Simulation summary

We ran BEEF-vdW on Rb2NbI6 (Fm-3m) and found that its bulk elastic modulus is 9 GPa.

When Sc2Ni11AuIn2 (I4/mmm) is calculated with PET-OMat-S (machine-learned potential), the bulk elastic modulus is 149 GPa.

We ran HSE06 on LiAgIn2Se4 (I-4) and found that its bulk elastic modulus is 39 GPa.

We ran PET-OMat-S (machine-learned potential) on SrIr4P3 (P4/mmm) and found that its bulk elastic modulus is 120 GPa.

When FeCoPtPd (Pmmm) is calculated with EAM (force field), the bulk elastic modulus is 209 GPa.

We ran MACE-MPA-0 (machine-learned potential) on V8CrFe3 (C2/m) and found that its bulk elastic modulus is 169 GPa.

When Mg2CuAlS4 (I-42m) is calculated with r2SCAN, the bulk elastic modulus is 72 GPa.

When Sc4SiSe3 (Cmmm) is calculated with PBEsol, the bulk elastic modulus is 86 GPa.

We ran PBEsol on Li9NSe3 (Pm-3m) and found that its bulk elastic modulus is 44 GPa.

When Rh5CoAl6 (Cmmm) is calculated with SevenNet-l3i5 (machine-learned potential), the bulk elastic modulus is 200 GPa.

We ran r2SCAN on LiBa2AuAs2 (P-6m2) and found that its bulk elastic modulus is 48 GPa.

We ran r2SCAN on Ni2AuIn (P4/mmm) and found that its bulk elastic modulus is 164 GPa.